{"compound": "CHCHCCH* on Cu(111)", "method": "rev-vdW-DF2", "d(C_ads–Cu_surf), shortest [Å]": 2.00, "carbon–hydrogen bond length in the adsorbate [Å]": 1.10, "maximum C–C bond distance in the adsorbate [Å]": 1.43}
{"compound": "bare Ru(0001)", "system": "reaction HfI4 → HfI3* + I* at a full inhibitor layer of aniline (bound by aniline → C6H6N* + ½ H2; 1.9 per nm²), less one molecule per cell,, 1.57 nm² cell", "method": "optB88-vdW//r²SCAN+rVV10", "remark": "not checked against measurements; other bonds change too", "energy of the transition state with respect to the separated reactants [eV]": -4.37, "reaction barrier from the adsorbed state [eV]": 0.07, "ΔE‡ shift of the TS level by the inhibitor (inhibited − uninhibited, best site on each) [eV]": 0.27, "adsorbed-product state energy with respect to the isolated reactants [eV]": -4.46}
{"compound": "Al5Mo", "space_group": "R-3c", "system": "randomly distributed Al_Mo substitutional defects, 6.2 defects per 100 lattice sites, i.e. 38% of the Mo sublattice", "method": "DFT-PBEsol", "typical spacing from one molybdenum atom to the closest other molybdenum atom [Å]": 4.88, "typical dNN(Mo→Al) [Å]": 2.73, "typical spacing from one aluminum atom to the closest other aluminum atom [Å]": 2.74}
{"compound": "hydrogenated amorphous carbon (a-C:H, 36 at.% H, C96H54 cell)", "system": "reaction C=C + HF → C(F)-CH of one molecule with one C=C bond, at one 1.35 Å bond picked as typical, with the attacked C bonded to 3 C, and the double bond's other C to 1 H and 2 C at angles of 120° and 124° to the bond", "method": "r²SCAN+rVV10", "remark": "the glass is a bond-switching model", "theoretical band gap at Γ of the host cell before the molecule is added [eV]": 2.22, "theoretical zone-center band gap of the supercell with the intact molecule next to the reaction site [eV]": 2.22, "theoretical Eg (Γ point, TS) [eV]": 1.22, "theoretical product-state energy gap of the cell at the Gamma point [eV]": 2.30}
{"compound": "w-AlN:B with B at 16.7% of cation sites", "system": "(0001) film, +3% biaxial strain, Al40B8N48 SQS cell, homogeneous polarization switching via the h-BN-like structure", "method": "DFT-PBEsol", "spontaneous polarization Ps (half the switched charge along c) [μC/cm2]": 129.6}
{"compound": "Σ9 (114)[1-10] symmetric tilt grain boundary in bcc V", "method": "PBEsol + Landauer transport", "remark": "the same calculation in r2SCAN missed its lab check; its magnetic state is unsure", "specific resistance [fΩ m²]": 0.596, "mean probability of electron backscattering at the interface [%]": 56.9, "area-normalised Landauer conductance, G/A [×10¹⁵ S/m²]": 0.9533}
{"compound": "amorphous Al2O3 between Pt(111) electrodes", "system": "Al atom (bonded to 4 O at 1.74 to 1.79 Å; 2.9 Å into the amorphous Al2O3 from the electrode's outer plane) in a stack", "method": "DFT-r2SCAN", "remark": "one small model of the interface", "ground-state Bader charge of Al [e]": 2.57, "increase in electron population on the core-hole atom from states within about 1 eV of the Fermi energy": 0.00}
{"compound": "the Σ33 (441)[1-10] symmetric tilt grain boundary in CsCl-type NiAl", "method": "DFT-r2SCAN", "remark": "not checked against measurements", "GBE [J m-2]": 1.355, "area-normalised excess volume [Å]": 0.28}
{"compound": "amorphous In-Ga-Zn oxide (In:Ga:Zn = 1:3:6)", "system": "O atom (bonded to 2 Ga and 1 Zn; 3.77 Å from the defect) at interstitial H (charge -1; as a hydroxyl; nearest metals Ga at 2.3 Å, Zn at 2.4 Å, Zn at 2.7 Å, Zn at 2.8 Å and In at 3.0 Å)", "method": "LAK on r²SCAN geometries", "remark": "such values missed their lab check; a learned potential made the glass; metals trap two of the electrons, and in HSE06 such forms are almost never as stable as charge +1", "¹⁷O quadrupole coupling C_Q (eQV_zz/h) [MHz]": 4.87}
{"compound": "N on Se's site beside N on Se's site in the same plane in free-standing monolayer 2H-WSe2", "method": "DFT-HSE06", "remark": "not checked against measurements", "complex binding energy for neutral defects (positive if bound) [eV]": 0.24}
{"compound": "a-In–Ga–Zn–O with cation ratio In:Ga:Zn = 2:2:1", "system": "O atom (bonded to 1 In, 1 Ga and 1 Zn at 1.80 to 2.13 Å), defect-free, melt-quenched sample 6", "method": "DFT-r2SCAN", "remark": "such values missed their lab check; a learned potential made the glass", "¹⁷O quadrupole coupling C_Q (eQV_zz/h) [MHz]": 5.06, "EFG asymmetry parameter η": 0.28}
{"compound": "the sublimation Cu2(C7H12N3)2(s) → Cu2(C7H12N3)2(g) (C7H12N3 has SMILES C1CN=C2[N-]CCCN2C1)", "system": "molecular crystal, space group P21/c, 2 formula units per primitive cell", "method": "rev-vdW-DF2", "remark": "this method missed its lab check on differences between like compounds; probably too high, as the crystal has no thermal expansion or disorder; a very soft mode may overstate the entropy and pressure", "molar sublimation entropy Δ_subS_m(298 K, 1 bar) [J/(mol K)]": 240}